Calculated properties

tetragonal Co1 Ge2 Ti1 (100) surface [P4/nmm], 7.4 Å film by r2SCAN meta-GGA → mean nearest-neighbor separation 2.425 Å, extent of the slab's atomic coordinates along the surface normal 5.934 Å, shortest interatomic distance d_min 2.257 Å
cubic Co1 Ge1 Ru1 Ti1 [F-43m], neutral Ge_Co, 32-atom cell by DFT (PBEsol) (remark: doubtful: the cells may be in different spin or electronic states, so their differences needn't come from the stated change) → spin polarization near the Fermi level 32.93 %, net μ_spin per cell 6.996 μB
tetragonal Al1 Zn1 (100) surface [P4/nmm], 12.7 Å film by r2SCAN meta-GGA → mean nearest-neighbor separation 2.689 Å, extent of the slab's atomic coordinates along the surface normal 11.04 Å, shortest interatomic distance d_min 2.621 Å
hexagonal Al3 Rh1 (0001) surface [P6_3/mmc], 11.6 Å film by rev-vdW-DF2 → calculated E_gap 0.00 eV
orthorhombic S8 Ta2 V1 W1 [Imm2] by PBEsol+DMFT → largest lasting magnetic moment of any d shell in the paramagnetic regime 0.336 μB, maximum instantaneous local moment of a d shell 1.814 μB
orthorhombic Nb1 O5 V1 [Pnma], H_O (site 3 of 4), 1 in 20 by mBEEF (remark: doubtful: it includes the strain energy of another functional's geometry) → substitution energy 4.17 eV
tetragonal Cu4 Ni4 Pd1 (110) surface [I4/mmm], 10.7 Å film by HSE06 hybrid DFT → net magnetic moment μ 0.45 μ_B/atom
Cd5ZnO6 [C2/m] by r2SCAN meta-GGA → calculated direct gap Eg,dir 0.227 eV
orthorhombic ordered CdS0.75Se0.25 (110) surface [Pmn2_1], 10.9 Å film by WC → electron affinity 4.44 eV
CoRuP2 [P21/m], (001) surface, 5.8 Å film by MACE-MPA-0 (machine-learned potential) → surface formation energy 1.30 J/m^2
orthorhombic ordered Rb0.5K0.5AuS [Amm2], As_S (6-fold site), 1 in 8 by DFT-LDA (remark: doubtful: it includes the strain energy of another functional's geometry) → substitution energy 1.89 eV
cubic In1 Y2 Zn1 (110) surface [Fm-3m], 7.7 Å film by r2SCAN meta-GGA → work function 3.74 eV
In2Al3P4Sb [R3m], (11-20) surface, 8.2 Å film by TASK → ionization potential (IP) 5.38 eV
Ba2Au3Ge [Pmm2], Pd substituting for Au (next to 3 Au), 16.7% Pd by r²SCAN+SOC → D(E) averaged from about 0.4 eV below to about 0.4 eV above EF 0.490 states/eV per atom
TmAl3 [Pm-3m], (111) surface, 7.2 Å film by r2SCAN meta-GGA (remark: doubtful: the cell isn't fully relaxed) → work function 3.88 eV
ScPt5 [P6/mmm] by SCAN (remark: doubtful: it includes the strain energy of another functional's geometry) → heat of formation -0.62 eV per atom